Calculated properties

According to DFT (PBEsol), CoNi2Si3 (P4/mmm, tetragonal) has a theoretical E_gap of 0.00 eV.

According to hybrid DFT (HSE06), Cd substituting for Na (5-fold site) in Na2MnP2O7 (P-1) (1 in 8) has a theoretical largest energy gap near the Fermi level of 2.087 eV, a theoretical energy gap between occupied and unoccupied states of 1.450 eV and a largest on-site spin moment of 4.470 μB.

According to DFT (PBEsol), CuZn3Ga (Cmcm, orthorhombic) has a Debye temperature Θ_D from the average sound velocity of 334.5 K.

According to DFT (r2SCAN), a freestanding sheet of W2SnTe2S2Se2 (remark: doubtful) has an E_vac − E_F of 4.94 eV.

At the PBEsol+DMFT level, ScCo4Al (F-43m, cubic) shows a largest screened d-shell local moment in the paramagnetic phase of 0.395 μB and a max. d-shell μ_inst of 1.475 μB.

At the DFT (PBEsol) level, C substituting for P (site 4 of 5) in In5GaP5As (P3m1) (1 in 20) shows a theoretical energy gap between occupied and unoccupied states of 0.000 eV.

According to HISS, the ordered Cd0.75Zn0.25S0.75Se0.25 (010) surface (Cm, monoclinic) (thickness t = 6.1 Å) has a theoretical E_gap of 3.42 eV.

According to DFT (r2SCAN), a substitutional Cd impurity at the Pd site in SrMgPdGe2 (I-4m2, tetragonal) (site fraction 1/5) has an energy of substitution of 0.59 eV.